| Compound | Space group | Theory | Result |
|---|---|---|---|
| YAuSnTe3 | P21/m | r2SCAN+rVV10 | electron effective mass at 19° from the a axis 0.24 m_0; effective electron mass in the b direction 0.36 m_0; electron effective mass me* at 19° from the (001) normal 1.7 m_0 |
| orthorhombic In8Ni7Nd4 | Cmmm | DFT-r2SCAN | Nd 5d partial density of states at the Fermi level per eV per Nd atom 0.56; Ni 3d partial density of states at the Fermi level per eV per Ni atom 0.53; In 5s partial density of states at the Fermi level per eV per In atom 0.037; In 5p partial density of states at the Fermi level per eV per In atom 0.33 |
| tetragonal EuLi4N2 | I4_1/amd | r2SCAN+U | average spin moment per Eu atom including induced moments 7 μB |
| tetragonal Ir5Sc4Ca | P4/mmm | DFT-r2SCAN | Ca 3d partial density of states at the Fermi level per eV per Ca atom 0.21; Sc 3d partial density of states at the Fermi level per eV per Sc atom 0.14; Ir 5d partial density of states at the Fermi level per eV per Ir atom 0.19 |